First-principles data

r²SCAN gives the XPS Si 2p signal of cobalt nickel silicide CoNi7Si8 (P-1) (reference: silicon, in space group 227) a BE relative to E_F of 99.25 eV, a XPS chemical shift of 0.46 eV, an initial-state core-level shift of 0.77 eV and a screening contribution to ΔE_B of -0.32 eV.
HSE06 gives the XPS Ta 4f7/2 signal of Ta-W compound TaW (Fd-3m) a BE relative to E_F of 21.35 eV.
r²SCAN predicts that the XPS Se 3d signal of nickel niobium selenide NiNb3Se6 (P6322) (reference: 2H-NbSe2, in space group 194) has a BE relative to E_F of 53.71 eV, a XPS chemical shift of 0.61 eV, an initial-state core-level shift of 0.48 eV and a screening contribution to ΔE_B of 0.13 eV.
HSE06 predicts that the Nb 3d5/2 core level of NbP (I41md) (remark: The crystal has few states at the Fermi level, so the lifted electron may raise that level in the supercell, and the energy with it. In r2SCAN such crystals' lines lay up to 0.8 eV above those with the electron taken out) has a BE relative to E_F of 202.15 eV.
r²SCAN gives the XPS Ir 4f signal of calcium iridium oxide Ca4IrO6 (R-3c) (reference: iridium, in space group 225) a BE relative to E_F of 60.71 eV, a XPS chemical shift of -0.09 eV, an initial-state core-level shift of 0.18 eV and a screening contribution to ΔE_B of -0.27 eV.
r²SCAN gives the P 2p core level of Ni2SnP (Pnma) (reference: CoP, in space group 62) a BE relative to E_F of 128.90 eV, a XPS chemical shift of -0.60 eV, an initial-state core-level shift of -0.56 eV and a screening contribution to ΔE_B of -0.04 eV.
r²SCAN predicts that the XPS Ni 2p signal of iron nickel phosphide FeNiP (P-62m) (reference: NiAl, in space group 221) has a BE relative to E_F of 853.31 eV, a XPS chemical shift of 0.51 eV, an initial-state core-level shift of 0.58 eV and a screening contribution to ΔE_B of -0.07 eV.
r²SCAN predicts that the XPS Nb 3d signal of niobium nickel germanide NbNiGe (Pnma) (reference: niobium, in space group 229) has a BE relative to E_F of 203.41 eV, a XPS chemical shift of 1.11 eV, an initial-state core-level shift of 1.22 eV and a screening contribution to ΔE_B of -0.11 eV.